Calculated properties

* RaTe3O8 in P42/m: DD-r2SCANH with spin-orbit coupling calculated bandgap energy 4.28 eV
* orthorhombic CsNaTiO3 in Cmcm: HSE calculated bandgap energy 5.24 eV